Simulation summary

* monoclinic zirconia, nearest-neighbor Nb_Zr–C_O pair, charge 0, spin 1/2, on the O site with 4 Zr at a mean 2.21 Å, about C1 symmetry, nucleus: O with 3 Zr at 2.05 to 2.17 Å, 2.95 Å from the atom with the most spin: PBEsol on HSE06 geometries (remark: this charge is never the stable one) isotropic ¹⁷O HFCC -5.14 MHz, axial component of the ¹⁷O hyperfine tensor, (A∥ − A_iso)/2 -3.62 MHz, nuclear quadrupole coupling constant of ¹⁷O -0.53 MHz, Voronoi atomic spin population ρ 0.026 electrons